Computed values

Formula  Symmetry  Theory  Remark  Result
Ni$_4$PtRu$_2$Mn  #123  mBEEF  doubtful: it includes the strain energy of another functional's geometry  E$_{form}$ 0.05 eV per atom
Mo$_3$V  #225  TPSS  -  DOS within ~0.2 eV of E$_F$ 0.539 states/eV per atom; average Fermi velocity 6.424 10⁵ m/s